[HSE06] potassium silver bromide K3AgBr4 (Pm-3m): theoretical energy band gap = 2.9 eV
[HSEsol] sodium scandium selenide NaScSe2 (R-3m): theoretical energy band gap = 2.1 eV
[r²SCANh] Ag2BeSiS4 (I-4): theoretical energy band gap = 3.4 eV
[HSE06] Bi2MoO6 (Pca21): theoretical energy band gap = 3.1 eV; vs experiment: band gap 2.7 eV (direct, approximate)
[HSE06] LuAgTeSe (P212121): theoretical energy band gap = 1.7 eV
[r²SCAN+U] Cs2CeCl6 (Fm-3m): theoretical energy band gap = 2.0 eV
[r2SCAN] SrMgBi intermetallic (I4/mmm), NM calculation: theoretical energy band gap = 0.0 eV
[HSEsol] barium cadmium arsenide Ba2CdAs2 (Cmc21): theoretical energy band gap = 1.0 eV
[r2SCAN] CaGeIrO6 (P312): theoretical energy band gap = 0.6 eV
[PBE] LiB2H7 (C2): theoretical energy band gap = 6.1 eV
[r2SCAN] Sc2Re3Os intermetallic (P63/mmc): theoretical energy band gap = 0.0 eV
[r²SCAN+U] K6Mn7Sb3O18 (P-1): theoretical energy band gap = 0.7 eV
[r2SCAN] Na8P2Se (Immm): theoretical energy band gap = 1.0 eV
[HSE06] Al4GeO8 (C2/m): theoretical energy band gap = 6.0 eV
[r2SCAN] iridium disulphide (Fd-3m): theoretical energy band gap = 0.0 eV; vs experiment: IrS2 (orthorhombic, Pnma): optical gap 0.9 eV (polycrystal, p-type)
[DD-RSH-CAM with spin-orbit coupling] K2Ge2O5 (R3): theoretical energy band gap = 7.2 eV
[HSE06+D3] Mg(HSO4)2 (C2/c): theoretical energy band gap = 7.9 eV
[r²SCAN+rVV10] GaSiCl3 (P2/m): theoretical energy band gap = 1.1 eV
[r²SCAN+U] SrCoGe2O6 (R3): theoretical energy band gap = 3.0 eV
[HSE06] PNCl2 (P41): theoretical energy band gap = 5.9 eV
[r²SCAN+rVV10] Li2UF8 (I4/m): theoretical energy band gap = 3.2 eV
[HSE06+D3] chalcopyrite-type copper indium ditelluride: theoretical energy band gap = 1.2 eV; vs experiment: band gap 0.96 eV (chalcopyrite, 300 K)
[r²SCAN+rVV10] BiVI5Br (P1): theoretical energy band gap = 0.6 eV
[HSE06] SrHfF6 (Fm-3m): theoretical energy band gap = 9.3 eV